DFT results

tetragonal Ba2ZrTiO6 in P4mm, No. 99 by DFT (PBEsol) -> direction-averaged optical dielectric constant 5.361, long-wavelength index of refraction (isotropic average) 2.315, birefringence (n_e − n_o) -0.091
FeNiB2 in Amm2, (010) surface, 4.4 Å film by DFT (PBE) -> ⟨d_NN⟩ 1.932 Å, geometric slab thickness excluding atomic radii 2.925 Å, minimum interatomic distance 1.743 Å
rhombohedral TaCu (10-10) surface in R-3m, No. 166, 4.0 Å film by DFT (PBEsol) -> WF 4.26 eV
monoclinic titanium trisulphide in P21/m, No. 11 by DFT (PBEsol) -> calculated direct band gap 0.236 eV [experiment: band gap 1.3 eV]
Hf3TiN2 in Cc, Nb substituting for Ti, 1 in 6 by DFT (PBE) -> ΔE_sub 0.40 eV
C49 titanium disilicide in Cmcm, No. 63, point defect Si(Ti)^×, 30-atom cell, Si-rich by revTPSS (remark: doubtful: it includes the strain energy of another functional's geometry) -> defect formation enthalpy ΔH_f 2.19 eV
SnSi4Ge5 in Cm, Ga substituting for Si (site 3 of 4), 1 in 12 by MACE-MPA-0 (machine-learned potential) -> ΔE_sub -0.04 eV
trigonal Si6Sn3Ge2C in P3, No. 143 by DFT (PBEsol) -> highest Γ-point phonon frequency of the simulation cell 655.0 1/cm, mixing enthalpy with respect to P31m Si2SnGe and P31m Si2SnC 27.21 meV per atom
Mg3Sn, (0001)-oriented film, about 13 Å thick, with Zn for the outermost Mg by DFT (PBEsol) -> WF 4.26 eV
monoclinic Hg3S2Te in C2, No. 5, point defect As(S), 1 in 8 by PET-OMAD-S+D3(BJ) (machine-learned potential) -> ΔE_sub 1.14 eV
tetragonal Sr8H8Br7Cl in P4mm, No. 99, far pair by DFT (r2SCAN) -> shortest Cl···Cl pair distance d_min 7.292 Å
monoclinic W3MoS4Te3Se in Pm, No. 6 by r2SCAN+D3(BJ) -> heat of formation -0.61 eV atom⁻¹
rocksalt nickel monoxide (001) surface, 6.1 Å film by PET-OMat-S (machine-learned potential) (remark: not the ground state) -> surface formation energy 0.93 J m⁻²
monoclinic ordered Ge0.4Si0.6O2 in C2, No. 5, point defect Ge(Si)^× (site 1 of 2), 30-atom cell by PBE0@PBE -> calculated max. energy gap near E_F 6.953 eV, calculated occupied-unoccupied gap 6.953 eV
β-MoGe2 in I4/mmm, (101) surface, 6.2 Å film by DFT (PBE) -> density of states N(E) averaged over approximately E_F ± 0.2 eV 0.776 states/eV per atom
rhombohedral LaY (11-20) surface in R3m, No. 160, 7.4 Å film by DFT (PBE) -> density of states N(E) averaged over approximately E_F ± 0.2 eV 1.674 states/eV per atom